a stack of MoS2, WS2 and WS2 (bottom to top) in AbA BcB AbA stacking, sites lettered from the bottom, anions in capitals, strained to a common lattice
functional: HSE06 on r2SCAN+rVV10 geometries
remark: not checked against measurements
share of the conduction band minimum on layer 2 from the bottom: 0.00 %
share of the conduction band minimum on layer 3 from the bottom: 0.00 %

a 3-layer stack of MoSe2 in AbA BcB CbC stacking, sites lettered from the bottom, anions in capitals
functional: HSE06 on r2SCAN+rVV10 geometries
remark: not checked against measurements
share of the conduction band minimum on layer 2 from the bottom: 47 %
share of the conduction band minimum on layer 3 from the bottom: 25 %

a stack of α-In2Se3 (fourfold side up), α-In2Se3 (fourfold side down) and α-In2Se3 (fourfold side down) (bottom to top) in AcBbA BcCaB CaAbC stacking, sites lettered from the bottom, anions in capitals
functional: rev-vdW-DF2 with spin-orbit coupling
remark: not checked against measurements; rough, as the gap is nearly or fully closed
share of the conduction band minimum on layer 2 from the bottom: 2 %
share of the conduction band minimum on layer 3 from the bottom: 96 %

a 3-layer stack of GaSe in AbbA CaaC AccA stacking, sites lettered from the bottom, anions in capitals
functional: rev-vdW-DF2 with spin-orbit coupling
remark: not checked against measurements
share of the conduction band minimum on layer 2 from the bottom: 38 %
share of the conduction band minimum on layer 3 from the bottom: 31 %

stack of α-In2Se3-type Ga2Se3 (fourfold side down), α-In2Se3-type Ga2Se3 (fourfold side up) and α-In2Se3-type Ga2Se3 (fourfold side up) (bottom to top) in AbBcA BaCcB CbAaC stacking, sites lettered from the bottom, anions in capitals
functional: HSE06 on r2SCAN+rVV10 geometries
remark: not checked against measurements
share of the conduction band minimum on layer 2 from the bottom: 4 %
share of the conduction band minimum on layer 3 from the bottom: 96 %

stack of MoSe2, MoSe2 and WSe2 (bottom to top) in AbA BcB CaC stacking, sites lettered from the bottom, anions in capitals, strained to a common lattice
functional: HSE06 on r2SCAN+rVV10 geometries
remark: not checked against measurements
share of the conduction band minimum on layer 2 from the bottom: 0.00 %
share of the conduction band minimum on layer 3 from the bottom: 0.00 %

stack of α-In2Se3-type In2S3 (fourfold side up), α-In2Se3-type In2S3 (fourfold side down) and α-In2Se3-type In2S3 (fourfold side down) (bottom to top) in AcBbA BaAcB AbBcA stacking, sites lettered from the bottom, anions in capitals
functional: r2SCAN+rVV10
remark: not checked against measurements; rough, as the gap is nearly or fully closed
share of the conduction band minimum on layer 2 from the bottom: 52 %
share of the conduction band minimum on layer 3 from the bottom: 3 %

3-layer stack of WSi2N4 in AbBcBbA CaAbAaC AbBcBbA stacking, sites lettered from the bottom, anions in capitals
functional: rev-vdW-DF2 with spin-orbit coupling
remark: not checked against measurements
share of the conduction band minimum on layer 2 from the bottom: 0.00 %
share of the conduction band minimum on layer 3 from the bottom: 50 %